Calculated properties

We ran PBEsol on a neutral Hg vacancy (site 1 of 3) in CdHgSTe (space group P3m1) (36-atom cell, from the pure elements) and found that its defect formation energy is 1.32 eV.
When a neutral nitrogen vacancy (site 1 of 3) in WMo5N3 (space group P3m1) (vs. pure elements, 36 atoms/cell) is calculated with MACE-MPA-0 (machine-learned potential), the defect formation energy is 1.06 eV.
We ran HSE06 on a neutral Te vacancy (5-fold site) in Sc4AsTe4 (space group C2/m) (27-atom cell, from the pure elements) (remark: doubtful: it includes the strain energy of another functional's geometry) and found that its defect formation energy is 3.84 eV.
We ran r²SCAN on a neutral germanium vacancy (next to 1 Ge, 1 Rh and 7 Y) in Y3RhGe3 (space group P-1) (vs. pure elements, 28 atoms/cell) and found that its defect formation energy is 3.15 eV.